Computed values

r2SCAN run on In dangling bond (backed by two As and one O) with Si in place of the In near the interface of HfO2 on In-terminated InAs(001), 0.2 Å into the InAs from interface 1, the upper cation-terminated (001) face of InAs against HfO2 (remark: one site in one model; shallow levels aren't counted) finished: stable charge across the gap of InAs = 1 e